Computed values

We ran r2SCAN meta-GGA on an O atom (bonded to 1 In and 3 Zn; to 2 In and 2 Zn without the defect; 2.57 Å from the defect) at an O vacancy (charge 0; the missing O was bonded to 1 Ga and 2 Zn; nearest metals Ga at 1.4 Å, Zn at 1.6 Å, Zn at 2.4 Å, Zn at 3.2 Å and In at 3.5 Å) in amorphous InGaZnO4 of low density (5.24 g/cm³) (remark: such values missed their lab check; a learned potential made the glass; the sign means little, as η is near 1) and found that its ¹⁷O C_Q is 2.95 MHz and its quadrupolar asymmetry parameter η$_Q$ is 0.94.